First-principles data

Task: estimate the r2SCAN + Boltzmann transport with a constant relaxation time result for ReGe₂ in C2/m (r2SCAN-relaxed structure, b < c < a) (remark: this method missed its lab check on Hall coefficients for a constant mean free path; a component's sign depends on the scattering that is assumed; so anisotropic that a polycrystal's value can lie far from the mean).
Answer: directionally averaged low-field Hall coefficient R_0 at T = 295 K 4.88 ×10⁻¹⁰ m³/C

Q: What does PBEsol + Boltzmann transport with a constant relaxation time give for Hg (elemental mercury) in P6/mmm (r2SCAN-relaxed structure) (remark: the same calculation in r2SCAN missed its lab check on Hall coefficients for a constant mean free path; the lattice has imaginary phonons at 295 K in one or more functionals)?
A: The ordinary Hall coefficient R_0 at 295 K in a weak field parallel to a (negative for electron-like carriers) is -6.41 ×10⁻¹⁰ m³/C, the R_H (ordinary, B → 0, B ∥ c, T = 295 K, negative if electron-like) is -6.17 ×10⁻¹⁰ m³/C and the directionally averaged low-field Hall coefficient R_0 at T = 295 K is -6.33 ×10⁻¹⁰ m³/C.

Task: estimate the r2SCAN+SOC + Boltzmann transport with a constant mean free path result for L21 ScNi₂Sn (r2SCAN-relaxed structure) (remark: the same calculation in r2SCAN missed its lab check).
Answer: ordinary low-field Hall coefficient R_H at 295 K (negative for electrons) 2.04 ×10⁻¹⁰ m³/C

Task: estimate the HSE06 + Boltzmann transport with a constant mean free path result for CrB-type yttrium monosilicide (geometry optimized at the r²SCAN level, axis convention c < a < b) (remark: the same calculation in r2SCAN missed its lab check; so anisotropic that a polycrystal's value can lie far from the mean).
Answer: ordinary Hall coefficient R_0 at 295 K in a weak field parallel to a (negative for electron-like carriers) 0.226 ×10⁻¹⁰ m³/C, normal Hall coefficient at 295 K (low field along b, negative for n-type conduction) 2.23 ×10⁻¹⁰ m³/C, R_H (ordinary, B → 0, B ∥ c, T = 295 K, negative if electron-like) 0.620 ×10⁻¹⁰ m³/C and directionally averaged low-field Hall coefficient R_0 at T = 295 K 1.02 ×10⁻¹⁰ m³/C

Q: What does LAK + Boltzmann transport with a constant mean free path give for orthorhombic rhodium germanide (r²SCAN geometry, b < a < c setting) (remark: the same calculation in r2SCAN missed its lab check; a component's sign depends on the scattering that is assumed; so anisotropic that a polycrystal's value can lie far from the mean)?
A: The ordinary Hall coefficient R_0 at 295 K in a weak field parallel to a (negative for electron-like carriers) is 4.05 ×10⁻¹⁰ m³/C, the normal Hall coefficient at 295 K (low field along b, negative for n-type conduction) is -0.981 ×10⁻¹⁰ m³/C, the R_H (ordinary, B → 0, B ∥ c, T = 295 K, negative if electron-like) is 4.73 ×10⁻¹⁰ m³/C and the directionally averaged low-field Hall coefficient R_0 at T = 295 K is 2.60 ×10⁻¹⁰ m³/C.

Q: What does LAK + Boltzmann transport with a constant relaxation time give for BaPdAs in P6̄m2 (r2SCAN-relaxed structure) (remark: the same calculation in r2SCAN missed its lab check on Hall coefficients for a constant mean free path; without dispersion, so weakly bound layers or chains may lie too far apart; so anisotropic that a polycrystal's value can lie far from the mean)?
A: The ordinary Hall coefficient R_0 at 295 K in a weak field parallel to a (negative for electron-like carriers) is 3.69 ×10⁻¹⁰ m³/C, the R_H (ordinary, B → 0, B ∥ c, T = 295 K, negative if electron-like) is 5.04 ×10⁻¹⁰ m³/C and the directionally averaged low-field Hall coefficient R_0 at T = 295 K is 4.14 ×10⁻¹⁰ m³/C.

Task: estimate the r2SCAN + Boltzmann transport with a constant mean free path result for ScNiP in Pnma (r2SCAN structure, axes b < a < c) (remark: this method missed its lab check; its Fermi surface is small, so slight doping could change this greatly; the mean Hall coefficient's sign depends on the scattering that is assumed; the bands' parts of the mean Hall coefficient nearly cancel, so unequal scattering could change even its sign; so anisotropic that a polycrystal's value can lie far from the mean).
Answer: ordinary Hall coefficient R_0 at 295 K in a weak field parallel to a (negative for electron-like carriers) -387 ×10⁻¹⁰ m³/C, normal Hall coefficient at 295 K (low field along b, negative for n-type conduction) 10.2 ×10⁻¹⁰ m³/C, R_H (ordinary, B → 0, B ∥ c, T = 295 K, negative if electron-like) 247 ×10⁻¹⁰ m³/C and directionally averaged low-field Hall coefficient R_0 at T = 295 K -43.3 ×10⁻¹⁰ m³/C

Q: What does r2SCAN + Boltzmann transport with a constant relaxation time give for Na₂In in C222₁ (geometry optimized at the r²SCAN level, axis convention a < c < b) (remark: this method missed its lab check on Hall coefficients for a constant mean free path; its Fermi surface is small, so slight doping could change this greatly)?
A: The ordinary Hall coefficient R_0 at 295 K in a weak field parallel to a (negative for electron-like carriers) is -184 ×10⁻¹⁰ m³/C, the normal Hall coefficient at 295 K (low field along b, negative for n-type conduction) is -366 ×10⁻¹⁰ m³/C, the R_H (ordinary, B → 0, B ∥ c, T = 295 K, negative if electron-like) is -542 ×10⁻¹⁰ m³/C and the directionally averaged low-field Hall coefficient R_0 at T = 295 K is -364 ×10⁻¹⁰ m³/C.

Q: What does HSE06 + Boltzmann transport with a constant mean free path give for beta-Sr₂GeN₂ (r²SCAN geometry, a < b < c setting) (remark: the same calculation in r2SCAN missed its lab check; its Fermi surface is small, so slight doping could change this greatly; this method found a gap on its coarse mesh, which may be false; the mean Hall coefficient's sign depends on the scattering that is assumed; so anisotropic that a polycrystal's value can lie far from the mean)?
A: The ordinary Hall coefficient R_0 at 295 K in a weak field parallel to a (negative for electron-like carriers) is 511 ×10⁻¹⁰ m³/C, the normal Hall coefficient at 295 K (low field along b, negative for n-type conduction) is -189 ×10⁻¹⁰ m³/C, the R_H (ordinary, B → 0, B ∥ c, T = 295 K, negative if electron-like) is -31.6 ×10⁻¹⁰ m³/C and the directionally averaged low-field Hall coefficient R_0 at T = 295 K is 96.8 ×10⁻¹⁰ m³/C.

Q: What does r2SCAN + Boltzmann transport with a constant mean free path give for LaI₂ (lanthanum diiodide) in I4/mmm (r2SCAN-relaxed structure) (remark: this method missed its lab check; without dispersion, so weakly bound layers or chains may lie too far apart; the mean Hall coefficient's sign depends on the scattering that is assumed; so anisotropic that a polycrystal's value can lie far from the mean; numerically unsure, as it hardly conducts in one direction)?
A: The ordinary Hall coefficient R_0 at 295 K in a weak field parallel to a (negative for electron-like carriers) is 4.23 ×10⁻¹⁰ m³/C, the R_H (ordinary, B → 0, B ∥ c, T = 295 K, negative if electron-like) is 6.25 ×10⁻¹⁰ m³/C and the directionally averaged low-field Hall coefficient R_0 at T = 295 K is 4.90 ×10⁻¹⁰ m³/C.

Task: estimate the HSE06 + Boltzmann transport with a constant relaxation time result for Li₃Tl in Fm3̄m (r2SCAN-relaxed structure) (remark: the same calculation in r2SCAN missed its lab check on Hall coefficients for a constant mean free path).
Answer: ordinary low-field Hall coefficient R_H at 295 K (negative for electrons) 1.13 ×10⁻¹⁰ m³/C

Task: estimate the r2SCAN + Boltzmann transport with a constant relaxation time result for Th3P4-type La₃Se₄ (r2SCAN-relaxed structure) (remark: this method missed its lab check on Hall coefficients for a constant mean free path; without dispersion, so weakly bound layers or chains may lie too far apart).
Answer: ordinary low-field Hall coefficient R_H at 295 K (negative for electrons) -12.6 ×10⁻¹⁰ m³/C

Task: estimate the r2SCAN + Boltzmann transport with a constant mean free path result for CaIrSn2 in Cmcm (r2SCAN structure, axes a < c < b) (remark: this method missed its lab check).
Answer: ordinary Hall coefficient R_0 at 295 K in a weak field parallel to a (negative for electron-like carriers) 0.288 ×10⁻¹⁰ m³/C, normal Hall coefficient at 295 K (low field along b, negative for n-type conduction) 8.33 ×10⁻¹⁰ m³/C, R_H (ordinary, B → 0, B ∥ c, T = 295 K, negative if electron-like) 2.74 ×10⁻¹⁰ m³/C and directionally averaged low-field Hall coefficient R_0 at T = 295 K 3.79 ×10⁻¹⁰ m³/C

Task: estimate the r2SCAN + Boltzmann transport with a constant relaxation time result for Y₂CdGe₂ in P4/mbm (r2SCAN-relaxed structure) (remark: this method missed its lab check on Hall coefficients for a constant mean free path; a component's sign depends on the scattering that is assumed).
Answer: ordinary Hall coefficient R_0 at 295 K in a weak field parallel to a (negative for electron-like carriers) 1.05 ×10⁻¹⁰ m³/C, R_H (ordinary, B → 0, B ∥ c, T = 295 K, negative if electron-like) 26.9 ×10⁻¹⁰ m³/C and directionally averaged low-field Hall coefficient R_0 at T = 295 K 9.66 ×10⁻¹⁰ m³/C

Q: What does r2SCAN + Boltzmann transport with a constant relaxation time give for BaGa₂H₂ in P3̄m1 (r2SCAN-relaxed structure) (remark: this method missed its lab check on Hall coefficients for a constant mean free path; its Fermi surface is small, so slight doping could change this greatly; the mean Hall coefficient's sign depends on the scattering that is assumed)?
A: The ordinary Hall coefficient R_0 at 295 K in a weak field parallel to a (negative for electron-like carriers) is -78.2 ×10⁻¹⁰ m³/C, the R_H (ordinary, B → 0, B ∥ c, T = 295 K, negative if electron-like) is 476 ×10⁻¹⁰ m³/C and the directionally averaged low-field Hall coefficient R_0 at T = 295 K is 107 ×10⁻¹⁰ m³/C.

Q: What does r2SCAN+SOC + Boltzmann transport with a constant relaxation time give for BaPdSb2 in Cmcm (r2SCAN structure, axes a < c < b) (remark: the same calculation in r2SCAN missed its lab check on Hall coefficients for a constant mean free path; without dispersion, so weakly bound layers or chains may lie too far apart; so anisotropic that a polycrystal's value can lie far from the mean)?
A: The ordinary Hall coefficient R_0 at 295 K in a weak field parallel to a (negative for electron-like carriers) is -5.13 ×10⁻¹⁰ m³/C, the normal Hall coefficient at 295 K (low field along b, negative for n-type conduction) is 2.56 ×10⁻¹⁰ m³/C, the R_H (ordinary, B → 0, B ∥ c, T = 295 K, negative if electron-like) is 10.2 ×10⁻¹⁰ m³/C and the directionally averaged low-field Hall coefficient R_0 at T = 295 K is 2.53 ×10⁻¹⁰ m³/C.

Task: estimate the LAK + Boltzmann transport with a constant relaxation time result for LuMo₆S₈ in R3̄ (r2SCAN-relaxed structure) (remark: the same calculation in r2SCAN missed its lab check on Hall coefficients for a constant mean free path; so anisotropic that a polycrystal's value can lie far from the mean).
Answer: ordinary Hall coefficient R_0 at 295 K in a weak field parallel to a (negative for electron-like carriers) 14.1 ×10⁻¹⁰ m³/C, R_H (ordinary, B → 0, B ∥ c, T = 295 K, negative if electron-like) 48.7 ×10⁻¹⁰ m³/C and directionally averaged low-field Hall coefficient R_0 at T = 295 K 25.6 ×10⁻¹⁰ m³/C

Q: What does LAK + Boltzmann transport with a constant relaxation time give for LaRhSi in P213 (r2SCAN structure) (remark: the same calculation in r2SCAN missed its lab check on Hall coefficients for a constant mean free path)?
A: The ordinary low-field Hall coefficient R_H at 295 K (negative for electrons) is 10.9 ×10⁻¹⁰ m³/C.

Q: What does r2SCAN + Boltzmann transport with a constant relaxation time give for Zr5SiSb3 in P63/mcm (r2SCAN structure) (remark: this method missed its lab check on Hall coefficients for a constant mean free path)?
A: The ordinary Hall coefficient R_0 at 295 K in a weak field parallel to a (negative for electron-like carriers) is -29.1 ×10⁻¹⁰ m³/C, the R_H (ordinary, B → 0, B ∥ c, T = 295 K, negative if electron-like) is -15.1 ×10⁻¹⁰ m³/C and the directionally averaged low-field Hall coefficient R_0 at T = 295 K is -24.4 ×10⁻¹⁰ m³/C.

Task: estimate the PBEsol + Boltzmann transport with a constant relaxation time result for LuCoGe₂ in Cmcm (geometry optimized at the r²SCAN level, axis convention a < c < b) (remark: the same calculation in r2SCAN missed its lab check on Hall coefficients for a constant mean free path; so anisotropic that a polycrystal's value can lie far from the mean).
Answer: ordinary Hall coefficient R_0 at 295 K in a weak field parallel to a (negative for electron-like carriers) 2.42 ×10⁻¹⁰ m³/C, normal Hall coefficient at 295 K (low field along b, negative for n-type conduction) 0.190 ×10⁻¹⁰ m³/C, R_H (ordinary, B → 0, B ∥ c, T = 295 K, negative if electron-like) 1.33 ×10⁻¹⁰ m³/C and directionally averaged low-field Hall coefficient R_0 at T = 295 K 1.31 ×10⁻¹⁰ m³/C

Task: estimate the HSE06 + Boltzmann transport with a constant mean free path result for Na₂AuSn₃ in P6₃/mmc (r2SCAN-relaxed structure) (remark: the same calculation in r2SCAN missed its lab check; the mean Hall coefficient's sign depends on the scattering that is assumed).
Answer: ordinary Hall coefficient R_0 at 295 K in a weak field parallel to a (negative for electron-like carriers) -9.38 ×10⁻¹⁰ m³/C, R_H (ordinary, B → 0, B ∥ c, T = 295 K, negative if electron-like) 9.17 ×10⁻¹⁰ m³/C and directionally averaged low-field Hall coefficient R_0 at T = 295 K -3.20 ×10⁻¹⁰ m³/C

Task: estimate the r2SCAN+SOC + Boltzmann transport with a constant mean free path result for Li₂BaMg₂Ge₂ in R3̄m (r2SCAN-relaxed structure) (remark: the same calculation in r2SCAN missed its lab check; its Fermi surface is small, so slight doping could change this greatly).
Answer: ordinary Hall coefficient R_0 at 295 K in a weak field parallel to a (negative for electron-like carriers) -169 ×10⁻¹⁰ m³/C, R_H (ordinary, B → 0, B ∥ c, T = 295 K, negative if electron-like) 29.9 ×10⁻¹⁰ m³/C and directionally averaged low-field Hall coefficient R_0 at T = 295 K -103 ×10⁻¹⁰ m³/C

Task: estimate the r2SCAN + Boltzmann transport with a constant mean free path result for RbAg5Se3 in P4/nbm (r2SCAN structure) (remark: this method missed its lab check; its Fermi surface is small, so slight doping could change this greatly; a component's sign depends on the scattering that is assumed; the bands' parts of the mean Hall coefficient nearly cancel, so unequal scattering could change even its sign; so anisotropic that a polycrystal's value can lie far from the mean).
Answer: ordinary Hall coefficient R_0 at 295 K in a weak field parallel to a (negative for electron-like carriers) -174 ×10⁻¹⁰ m³/C, R_H (ordinary, B → 0, B ∥ c, T = 295 K, negative if electron-like) 30.0 ×10⁻¹⁰ m³/C and directionally averaged low-field Hall coefficient R_0 at T = 295 K -106 ×10⁻¹⁰ m³/C

Task: estimate the PBEsol + Boltzmann transport with a constant mean free path result for froodite (PdBi₂) (r2SCAN-relaxed structure, b < c < a) (remark: the same calculation in r2SCAN missed its lab check).
Answer: directionally averaged low-field Hall coefficient R_0 at T = 295 K 2.33 ×10⁻¹⁰ m³/C

Q: What does LAK + Boltzmann transport with a constant relaxation time give for TaBe₂ in Fd3̄m (r2SCAN-relaxed structure) (remark: the same calculation in r2SCAN missed its lab check on Hall coefficients for a constant mean free path; the mean Hall coefficient's sign depends on the scattering that is assumed)?
A: The ordinary low-field Hall coefficient R_H at 295 K (negative for electrons) is 1.13 ×10⁻¹⁰ m³/C.

Task: estimate the HSE06 + Boltzmann transport with a constant relaxation time result for C15 HfNi2 in Fd-3m (r2SCAN structure) (remark: the same calculation in r2SCAN missed its lab check on Hall coefficients for a constant mean free path; the mean Hall coefficient's sign depends on the scattering that is assumed).
Answer: ordinary low-field Hall coefficient R_H at 295 K (negative for electrons) 6.12 ×10⁻¹⁰ m³/C

Task: estimate the r2SCAN + Boltzmann transport with a constant relaxation time result for B11 TiAu (r2SCAN-relaxed structure) (remark: this method missed its lab check on Hall coefficients for a constant mean free path; so anisotropic that a polycrystal's value can lie far from the mean).
Answer: ordinary Hall coefficient R_0 at 295 K in a weak field parallel to a (negative for electron-like carriers) 0.086 ×10⁻¹⁰ m³/C, R_H (ordinary, B → 0, B ∥ c, T = 295 K, negative if electron-like) 1.49 ×10⁻¹⁰ m³/C and directionally averaged low-field Hall coefficient R_0 at T = 295 K 0.555 ×10⁻¹⁰ m³/C

Q: What does LAK + Boltzmann transport with a constant relaxation time give for Y2Ru3Ge5 in Ibam (r2SCAN structure, axes c < a < b) (remark: the same calculation in r2SCAN missed its lab check on Hall coefficients for a constant mean free path; the mean Hall coefficient's sign depends on the scattering that is assumed; so anisotropic that a polycrystal's value can lie far from the mean)?
A: The ordinary Hall coefficient R_0 at 295 K in a weak field parallel to a (negative for electron-like carriers) is 6.95 ×10⁻¹⁰ m³/C, the normal Hall coefficient at 295 K (low field along b, negative for n-type conduction) is 10.7 ×10⁻¹⁰ m³/C, the R_H (ordinary, B → 0, B ∥ c, T = 295 K, negative if electron-like) is 8.61 ×10⁻¹⁰ m³/C and the directionally averaged low-field Hall coefficient R_0 at T = 295 K is 8.74 ×10⁻¹⁰ m³/C.

Q: What does HSE06 + Boltzmann transport with a constant relaxation time give for Chevrel phase LiMo6Se8 in R-3 (r2SCAN structure) (remark: the same calculation in r2SCAN missed its lab check on Hall coefficients for a constant mean free path; the mean Hall coefficient's sign depends on the scattering that is assumed)?
A: The ordinary Hall coefficient R_0 at 295 K in a weak field parallel to a (negative for electron-like carriers) is 11.8 ×10⁻¹⁰ m³/C, the R_H (ordinary, B → 0, B ∥ c, T = 295 K, negative if electron-like) is 13.0 ×10⁻¹⁰ m³/C and the directionally averaged low-field Hall coefficient R_0 at T = 295 K is 12.2 ×10⁻¹⁰ m³/C.

Q: What does HSE06 + Boltzmann transport with a constant relaxation time give for cubic Laves phase CaPt₂ (r2SCAN-relaxed structure) (remark: the same calculation in r2SCAN missed its lab check on Hall coefficients for a constant mean free path; the mean Hall coefficient's sign depends on the scattering that is assumed)?
A: The ordinary low-field Hall coefficient R_H at 295 K (negative for electrons) is 1.51 ×10⁻¹⁰ m³/C.

Q: What does r2SCAN + Boltzmann transport with a constant relaxation time give for Mo₂CoB₂ in Immm (r²SCAN geometry, a < b < c setting) (remark: this method missed its lab check on Hall coefficients for a constant mean free path)?
A: The ordinary Hall coefficient R_0 at 295 K in a weak field parallel to a (negative for electron-like carriers) is 0.424 ×10⁻¹⁰ m³/C, the normal Hall coefficient at 295 K (low field along b, negative for n-type conduction) is -1.18 ×10⁻¹⁰ m³/C, the R_H (ordinary, B → 0, B ∥ c, T = 295 K, negative if electron-like) is 1.87 ×10⁻¹⁰ m³/C and the directionally averaged low-field Hall coefficient R_0 at T = 295 K is 0.370 ×10⁻¹⁰ m³/C.

Task: estimate the LAK + Boltzmann transport with a constant mean free path result for beta-LiSn in I4₁/amd (r2SCAN-relaxed structure) (remark: the same calculation in r2SCAN missed its lab check).
Answer: ordinary Hall coefficient R_0 at 295 K in a weak field parallel to a (negative for electron-like carriers) 5.71 ×10⁻¹⁰ m³/C, R_H (ordinary, B → 0, B ∥ c, T = 295 K, negative if electron-like) 1.76 ×10⁻¹⁰ m³/C and directionally averaged low-field Hall coefficient R_0 at T = 295 K 4.39 ×10⁻¹⁰ m³/C